DFT results

formula  system  functional  remark  result
the reaction SiHN(CH3)2* → SiN(CH3)2* + H* on Mo(111)  -  r2SCAN+rVV10//rev-vdW-DF2  the same calculation in rev-vdW-DF2 missed its lab check  energy barrier for the surface reaction from the adsorbed initial state 0.16 eV
the reaction CHC* → CH* + C* on Ru(0001) precovered with 3.9 CN per nm²  1.02 nm² cell  r2SCAN+rVV10//rev-vdW-DF2  the same calculation in rev-vdW-DF2 missed its lab check on clean surfaces' barriers  energy barrier for the surface reaction from the adsorbed initial state 1.08 eV; reverse activation barrier from the separately adsorbed products 1.28 eV; TS energy shift, covered minus clean surface, gas-referenced 0.63 eV
CH3C(O)CHCHCHCH* → CH3C(O)CHCHCHC* + H* on Rh(211)  -  RPBE//rev-vdW-DF2  -  energy barrier for the surface reaction from the adsorbed initial state 0.56 eV
IrF* dissociation to Ir* and F* on Ir(111) at a preadsorbed I coverage of 2.9 nm⁻²  1.03 nm² cell  rev-vdW-DF2  this method missed its lab check on clean surfaces' barriers  energy barrier for the surface reaction from the adsorbed initial state 1.29 eV; reverse activation barrier from the separately adsorbed products 0.45 eV; TS energy shift, covered minus clean surface, gas-referenced -0.03 eV
HCHO* decomposition to HCO* + H* on the Si termination of C49-TiSi2(021) in the a < c < b cell setting  -  r2SCAN+rVV10//rev-vdW-DF2  the same calculation in rev-vdW-DF2 missed its lab check; the surface itself rearranges  energy barrier for the surface reaction from the adsorbed initial state 1.22 eV